DFT results

Crystal	System	Method	Remark	Absolute IR intensity A per cell (E-field perpendicular to the surface) [km/mol]
low-cristobalite SiO2(101) (single-silanol coverage: 4.9 nm⁻²)	band of the Hf-Cl stretch of Cl bonded to Hf (the higher in wavenumber of 2 such; one mode per cell) at the reacting site after the step Ge-O-H* + HfCl4 → Ge-O-HfCl3* + HCl (earlier: GeCl4 binds at O-H and loses Cl as HCl, then H2O replaces the grafted group's Cl with OH, releasing HCl (three times)), computational cell 1.6 nm² in area	rev-vdW-DF2	not checked against measurements; the product may have lower forms; less sure, as it couples to atoms that were held	32